First-principles data

According to r²SCAN+D3(BJ), V$_2$O$_5$ (space group #14) has an electron band mass of 0.95 mₑ. According to r2SCAN, TiHfAs (space group #139) has an a-axis lattice constant of 3.747 Å, a unit-cell parameter c of 14.73 Å, a theoretical density of 9.675 g/cm^3, a ⟨d$_{NN}$⟩ of 2.694 Å and a mean bond length at the Hf site for 5-fold coordination of 2.757 Å. According to LDA, a neutral vacancy on the Si sublattice (VSi) (site 1 of 3) in Si$_9$C (space group #82) (Si-rich environment, 30 atoms per supercell) (remark: doubtful: it includes the strain energy of another functional's geometry) has a formation energy of 3.28 eV. At the HSE06 level, a neutral Au-on-Hf antisite in HfAuAl (space group P-6m2) (36-atom cell) shows a density of electronic states g(E) within roughly 0.4 eV on either side of the Fermi level of 0.379 states/eV per atom. At the r2SCAN level, Ti$_2$LaSrO$_6$ (space group #121) shows an a-axis lattice constant of 5.520 Å and a unit-cell parameter c of 7.906 Å. According to r2SCAN, a neutral Bi-on-Ag antisite defect (BiAg) (site 5 of 7) in BiAg$_{14}$Au (space group #38) (32-site supercell) has a mean outward NN displacement Δr around the defect of 0.077 Å and a max. displacement of host atoms of 0.105 Å. At the PBEsol level, N replacing O (NO) (site 4 of 5) in Ta$_2$SrBaO$_7$ (space group #71) (substituted fraction x = 1/28) shows an energy of substitution of 5.05 eV. According to evGW0@r²SCAN, P replacing O (PO) (site 2 of 3) in Li$_2$CsH$_3$O$_3$ (space group #11) (8.33% P substitution) (remark: doubtful) has a computed largest gap near E$_F$ of 3.623 eV. According to HSE06, TiZr$_3$O$_8$ (space group #8) has a mean bond length at the Ti site for 5-fold coordination of 1.958 Å and a mean bond length at the Zr site for 5-fold coordination of 2.063 Å. According to r2SCAN, the (010) surface of PtGeSb (space group P21/c) (9.7 Å film) has a workfunction of 4.84 eV. According to LDA, the (110) surface of MgBeSe2 (space group I-42d) (6.0 Å film) (remark: doubtful: it includes the strain energy of another functional's geometry) has a γ$_{surf}$ of 0.63 J/m^2. At the r2SCAN level, a (010) film of ScHf5C6 (about 10 Å thick ({110} on the underlying cubic axes), with Ti for the outermost Hf) shows a density of electronic states g(E) within roughly 0.2 eV on either side of the Fermi level of 0.417 states/eV per atom. At the SG4 level, a neutral Ru vacancy (12-fold site) in Hf4Ru7Ge6 (space group Im-3m) (34-atom cell, from the pure elements) (remark: doubtful: it includes the strain energy of another functional's geometry) shows a formation energy of 2.03 eV. According to PBEsol, a neutral In-on-Y antisite defect (InY) in In$_7$Y (space group #225) (Y-rich environment, 32 atoms per supercell) has a formation energy of 2.32 eV. At the PBEsol level, Lu substituting for La (next to 12 La) in La7Zr (space group Fm-3m) (1 in 28) shows a density of electronic states g(E) within roughly 0.4 eV on either side of the Fermi level of 1.506 states/eV per atom. At the HSE12 level, the (100) surface of CsCaMnCl6 (space group C2) (13.8 Å film) shows a computed E$_{gap}$ of 2.36 eV.